[PBEsol] α-cristobalite SiO2(101) surface with 4.9 single silanol groups per nm², band of the rock of CH3 bonded to N (mixed with the bend of OH bonded to Si; antisymmetric N-C stretch of CH3 bonded to N; the 3rd highest in wavenumber of 3 such; one mode per cell) at the reacting site after the step O-H* + Mo(NMe2)4 → O-Mo(NMe2)3* + HNMe2, simulation cell of 1.6 nm² (remark: such values missed their lab check in r2SCAN+rVV10; the product may have lower forms): harmonic frequency = 987 1/cm